Simulation summary

Pb₂CdF₆ in P3̄m1 by r2SCAN -> total magnetic moment per atom 0.00 μB per atom
LaThB₂C₂ in P2₁/m by r2SCAN -> crystallographic density D_x 7.20 g/cc, E_compound − E_competing phases 48 meV atom⁻¹, energy of cohesion 6.73 eV per atom, D(E_F) 0.39 per eV per atom